According to r2SCAN, orthorhombic ordered Cu$_{2}$Sn$_{0.5}$Ge$_{0.5}$ (space group Cmcm) has a CIE L* of 87, an a* of 1, a CIELAB yellow-blue coordinate b* of 6 and a metric chroma C*$_{ab}$ of 6. At the r2SCAN level, hexagonal Al$_{3}$Pd$_{2}$Mg (space group P6/mmm) shows a CIE L* of 86, an a* of 3, a CIELAB yellow-blue coordinate b* of 7 and a metric chroma C*$_{ab}$ of 8. According to r2SCAN, cubic MnMo$_{3}$ (space group Pm$\bar{3}$n) has a CIE L* of 84, an a* of 1, a CIELAB yellow-blue coordinate b* of 2 and a metric chroma C*$_{ab}$ of 3. According to r2SCAN, monoclinic Au$_{6}$Ba$_{2}$GeSb (space group C2/m) has a CIE L* of 80, an a* of 1, a CIELAB yellow-blue coordinate b* of 4 and a metric chroma C*$_{ab}$ of 5. According to r2SCAN, tetragonal PtRh$_{8}$ (space group I4/mmm) has a CIE L* of 93, an a* of 0.00, a CIELAB yellow-blue coordinate b* of 4 and a metric chroma C*$_{ab}$ of 4. At the r2SCAN+rVV10 level, monoclinic SnLa$_{3}$O (space group C2/m) shows a CIE L* of 74, an a* of -1, a CIELAB yellow-blue coordinate b* of 2 and a metric chroma C*$_{ab}$ of 2. At the r2SCAN level, tetragonal Zn$_{2}$Pt$_{3}$Ta (space group P4/mmm) shows a CIE L* of 82, an a* of 1, a CIELAB yellow-blue coordinate b* of 5 and a metric chroma C*$_{ab}$ of 5. At the r2SCAN+rVV10 level, InSnSe (space group P-3m1) shows a CIE L* of 68, an a* of -2, a CIELAB yellow-blue coordinate b* of -4 and a metric chroma C*$_{ab}$ of 5. At the r2SCAN level, La2PdGe3 (space group Pmm2) shows a CIE L* of 76, an a* of 0.00, a CIELAB yellow-blue coordinate b* of 3 and a metric chroma C*$_{ab}$ of 3. At the r2SCAN level, orthorhombic Ir$_{6}$HfMg$_{5}$ (space group Cmmm) shows a CIE L* of 77, an a* of -1, a CIELAB yellow-blue coordinate b* of 2 and a metric chroma C*$_{ab}$ of 2. At the r2SCAN level, FeIr6Ga (space group P4/mmm) shows a CIE L* of 88, an a* of -1, a CIELAB yellow-blue coordinate b* of 1 and a metric chroma C*$_{ab}$ of 2. At the r2SCAN level, cubic Pd$_{5}$AgSe$_{8}$ (space group F$\bar{4}$3m) shows a CIE L* of 78, an a* of 1, a CIELAB yellow-blue coordinate b* of -1 and a metric chroma C*$_{ab}$ of 2. At the r2SCAN level, tetragonal Au$_{5}$Mg$_{3}$ (space group P4/mmm) shows a CIE L* of 91, an a* of 1, a CIELAB yellow-blue coordinate b* of 10 and a metric chroma C*$_{ab}$ of 10. At the r2SCAN level, rhombohedral AuCuPt$_{2}$Sc$_{4}$ (space group R$\bar{3}$m) shows a CIE L* of 69, an a* of 10, a CIELAB yellow-blue coordinate b* of 25 and a metric chroma C*$_{ab}$ of 27. According to r2SCAN, monoclinic Cu$_{2}$Pd$_{2}$As (space group C2/c) has a CIE L* of 80, an a* of -1, a CIELAB yellow-blue coordinate b* of 5 and a metric chroma C*$_{ab}$ of 6. At the r2SCAN level, tetragonal AuPdZrHf (space group P4mm) shows a CIE L* of 74, an a* of -2, a CIELAB yellow-blue coordinate b* of -4 and a metric chroma C*$_{ab}$ of 4. At the r2SCAN level, hexagonal In$_{3}$RhCa$_{3}$Ge$_{2}$ (space group P$\bar{6}$2m) shows a CIE L* of 79, an a* of -7, a CIELAB yellow-blue coordinate b* of 7 and a metric chroma C*$_{ab}$ of 10. At the r2SCAN level, ScTiCu4Al2 (space group I41/amd) shows a CIE L* of 71, an a* of 3, a CIELAB yellow-blue coordinate b* of 5 and a metric chroma C*$_{ab}$ of 6. At the r2SCAN level, orthorhombic Sn$_{6}$In$_{2}$Ba (space group Immm) shows a CIE L* of 85, an a* of -1, a CIELAB yellow-blue coordinate b* of 1 and a metric chroma C*$_{ab}$ of 1. At the r2SCAN+rVV10 level, ScHf2Te4 (space group C2/m) shows a CIE L* of 63, an a* of -3, a CIELAB yellow-blue coordinate b* of -2 and a metric chroma C*$_{ab}$ of 4. At the r2SCAN level, Zr2Pt4Zn3 (space group C2/m) shows a CIE L* of 77, an a* of 3, a CIELAB yellow-blue coordinate b* of 2 and a metric chroma C*$_{ab}$ of 4. At the r2SCAN level, tetragonal Ga$_{2}$Co$_{3}$Mo (space group P4/mmm) shows a CIE L* of 77, an a* of -2, a CIELAB yellow-blue coordinate b* of 0.00 and a metric chroma C*$_{ab}$ of 2. According to r2SCAN, monoclinic Zn$_{2}$Au$_{2}$Li (space group C2/m) has a CIE L* of 87, an a* of 4, a CIELAB yellow-blue coordinate b* of 1 and a metric chroma C*$_{ab}$ of 4. At the r2SCAN level, monoclinic V$_{4}$Nb$_{2}$C$_{3}$P$_{3}$ (space group C2/c) shows a CIE L* of 77, an a* of 0.00, a CIELAB yellow-blue coordinate b* of 4 and a metric chroma C*$_{ab}$ of 4.